DFT results

* PbSrNb2O6 [I-42m], (100) surface, 8.6 Å film: GGA-PBE work function 3.2 eV